Calculated properties

Within r²SCAN, tungsten on the indium site adjacent to interstitial oxygen (W<sub>In</sub>–O<sub>i</sub>) in IGZO (P2/m) (Ga and Zn ordered in rows, charge +3, on the In site with 6 O at 2.17 to 2.23 Å and the O site with 1 Ga at 1.94 Å and 3 In at 2.21 to 2.23 Å) is found to have a Bader effective charge of an individual O atom at a distance of 2.8 Å from the defect center of -1.19 e, a Bader effective charge of an individual O atom at a distance of 3.1 Å from the defect center of -1.26 e, a Bader effective charge of an individual In atom at a distance of 3.1 Å from the defect center of 1.96 e, a Bader effective charge of an individual In atom at a distance of 3.2 Å from the defect center of 1.96 e, a Bader effective charge of an individual O atom at a distance of 3.2 Å from the defect center of -1.26 e and a Zn Bader charge averaged over 2 atoms located 3.3 Å from the center of the defect of 1.34 e.

An O atom (bonded to W) of intact adsorbed WOF4 on silanol-terminated SiO<sub>2</sub> (α-cristobalite, (101) face) with 4.9 single ≡Si–OH sites per nm² (coverage 0.61 per nm²) was studied in r2SCAN on r2SCAN+rVV10 geometries, where its Q<sub>Bader</sub> of O (ground state) equals -0.77 e, its final-state Bader charge of O, including the core-hole charge equals -0.46 e and its change in adsorbate Bader electron population from the ground state to the core-hole state (overestimates electron transfer) equals 0.11.

Gallium on the zinc site (Ga<sub>Zn</sub>) in wurtzite zinc oxide (P6<sub>3</sub>mc) (charge +1) was studied in r²SCAN, where its O Bader charge averaged over 4 atoms located 1.9 Å from the center of the defect equals -1.29 e, its Bader effective charge of an individual O atom at a distance of 3.2 Å from the defect center equals -1.27 e, its Zn Bader charge averaged over 6 atoms located 3.2 Å from the center of the defect equals 1.28 e and its Zn Bader charge averaged over 6 atoms located 3.3 Å from the center of the defect equals 1.28 e.

A surface O atom (bonded to 2 H and Hf; donating an H bond to Cl; 0.2 Å above the adsorbate-free surface's top heavy atom) beside intact adsorbed TiCl4 on hydroxylated monoclinic HfO<sub>2</sub>(-111) surface (2.3 terminal OH/nm², 2.3 bridging OH/nm²) (coverage 0.76 per nm²) was studied in r2SCAN on r2SCAN+rVV10 geometries (remark: a bond of the surface opens), where its Q<sub>Bader</sub> of O (ground state) equals -1.31 e and its final-state Bader charge of O, including the core-hole charge equals -0.85 e.

An O atom (in GaHO; bonded to H and Ga) of the adsorbed product of the step (O)2GaEt* + H2O → (O)2Ga(OH)* + C2H6 (earlier: GaEt3 binds at O-H and loses Et as C2H6, then the grafted group loses Et as C2H6 to another O-H) on hydroxylated β-Ga<sub>2</sub>O<sub>3</sub>(010) surface with 5.8 terminal and 5.8 bridging OH groups per nm² (coverage 0.73 per nm²) was studied in r2SCAN on r2SCAN+rVV10 geometries (remark: the product may have lower forms), where its Q<sub>Bader</sub> of O (ground state) equals -1.26 e, its final-state Bader charge of O, including the core-hole charge equals -0.80 e and its change in adsorbate Bader electron population from the ground state to the core-hole state (overestimates electron transfer) equals 0.24.

An O atom (bonded to C and Ti, and to Al of the surface; one of 3 alike) of intact adsorbed Ti(OiPr)4 on pristine (0001) facet of α-phase Al<sub>2</sub>O<sub>3</sub> (coverage 0.73 per nm²) was studied in r2SCAN on r2SCAN+rVV10 geometries, where its Q<sub>Bader</sub> of O (ground state) equals -1.29 e, its final-state Bader charge of O, including the core-hole charge equals -0.78 e, its change in adsorbate Bader electron population from the ground state to the core-hole state (overestimates electron transfer) equals 0.18 and its range of initial-state O 1s core-level shifts among like atoms (max − min) equals 0.36 eV.

An O atom (bonded to S, and to Ti of the surface) of intact adsorbed MeSO3H on bare TiN(100) (coverage 0.86 per nm²) was studied in r2SCAN on r2SCAN+rVV10 geometries (remark: at best metastable, as a reacted form is lower), where its Q<sub>Bader</sub> of O (ground state) equals -1.34 e, its final-state Bader charge of O, including the core-hole charge equals -0.81 e and its change in adsorbate Bader electron population from the ground state to the core-hole state (overestimates electron transfer) equals 0.65.

Within r2SCAN on r2SCAN+rVV10 geometries, an O atom (bonded to 2 O) of intact adsorbed O3 on a-Si<sub>3</sub>N<sub>4</sub> with 4.3 NH<sub>2</sub> sites and 4.3 NH sites per nm² of surface (coverage 0.86 per nm²) (remark: one small patch, and a learned potential made the glass; the surface is metastable, as it has a lower form; at best metastable, as a reacted form is lower; less sure, as electrons probably drifted into a level that the hole pulls down) is found to have a final-state Bader charge of O, including the core-hole charge of -0.01 e and a change in adsorbate Bader electron population from the ground state to the core-hole state (overestimates electron transfer) of 0.53.

Interstitial H next to interstitial O in HfZrO4 (Pc) (polar orthorhombic phase, Hf and Zr in alternate (001) planes, charge +1, on the O site with 2 Zr at 2.04 to 2.16 Å and 1 Hf at 2.13 Å) was studied in r²SCAN, where its Bader effective charge of an individual O atom at a distance of 2.8 Å from the defect center equals -1.31 e, its Bader effective charge of an individual Hf atom at a distance of 2.8 Å from the defect center equals 2.65 e, its Bader effective charge of an individual O atom at a distance of 2.9 Å from the defect center equals -0.69 e, its Bader effective charge of an individual O atom at a distance of 3.0 Å from the defect center equals -1.33 e, its Bader effective charge of an individual Zr atom at a distance of 3.1 Å from the defect center equals 2.66 e and its Bader effective charge of an individual O atom at a distance of 3.2 Å from the defect center equals -1.34 e.

Within r²SCAN, a zirconium monovacancy adjacent to an interstitial hydrogen atom (V<sub>Zr</sub>–H<sub>i</sub>) in monoclinic zirconia (charge -3) is found to have a Bader effective charge of an individual O atom at a distance of 3.8 Å from the defect center of -1.36 e and a Bader effective charge of an individual Zr atom at a distance of 4.0 Å from the defect center of 2.65 e.

Within r2SCAN on r2SCAN+rVV10 geometries, an O atom (bonded to C and Si, and to Ru of the surface; one of 3 alike) of intact adsorbed Si(OEt)4 on pristine Ru(0001) (coverage 0.99 per nm²) (remark: the hole is probably overscreened in this small cell) is found to have a final-state Bader charge of O, including the core-hole charge of -0.83 e and a change in adsorbate Bader electron population from the ground state to the core-hole state (overestimates electron transfer) of 0.44.

Mercury on the indium site (Hg<sub>In</sub>) in c-indium oxide (charge -1, on the In site with 6 O at 2.13 to 2.23 Å) was studied in r²SCAN, where its O Bader charge averaged over 2 atoms located 2.2 Å from the center of the defect equals -1.22 e, its O Bader charge averaged over 4 atoms located 2.4 Å from the center of the defect equals -1.24 e, its In Bader charge averaged over 6 atoms located 3.4 Å from the center of the defect equals 1.93 e and its In Bader charge averaged over 3 atoms located 3.8 Å from the center of the defect equals 1.93 e.